First-principles data

Formula & Symmetry & Theory & Result \\
\hline
Al2 Nb1 Ni9 & P4/mmm & r²SCAN & ρλ figure of merit along the worst transport axis 36.6 ×10⁻¹⁶ Ω m²; degree of transport spin polarisation 3 % \\
Al2 Fe1 & Cmcm & r²SCAN & ρλ figure of merit along the worst transport axis 26.8 ×10⁻¹⁶ Ω m²; degree of transport spin polarisation 53 % \\
Pt2 Si1 Sr2 & C2/c & r²SCAN & ρλ figure of merit along the worst transport axis 72.7 ×10⁻¹⁶ Ω m² \\
La3 Sc1 Se8 Sr3 & R-3m & r2SCAN+rVV10 & ρλ figure of merit along the worst transport axis 35.4 ×10⁻¹⁶ Ω m² \\